MoCu3Te4 in P-43m, No. 215, phosphorus on the tellurium site (P_Te), site fraction 1/16
functional: DFT-PBEsol
substitutional energy: -0.42 eV